Computed values

Within r2SCAN on HSE06 geometries, interstitial W in α-Al2O3 (R-3c) (charge +1, spin 1/2, about Ci symmetry, nucleus: Al with 6 O at 1.83 to 2.01 Å, 2.86 Å from the atom with the most spin, mean of 2 alike) (remark: the isotropic part lacks core polarization) is found to have an isotropic ²⁷Al hyperfine coupling a of 8.17 MHz and an axial ²⁷Al hyperfine coupling b (A∥ = a + 2b) of 0.49 MHz.